DFT results

At the r²SCANh level, Zn3Si2P6H4 in #122 shows a calculated band gap of 2.75 eV.
At the r²SCAN+rVV10 level, HgAg2Cl4 in #65 shows a net magnetic moment of 0.00 μB per atom.
According to DFT (PBEsol), ZrNb2W in Fm-3m has a volume of 17.7 Å³ per atom.
According to r2SCAN meta-GGA, Sr2RhPd3Ge4 in P-4m2 has a volume of 19.6 Å³ per atom.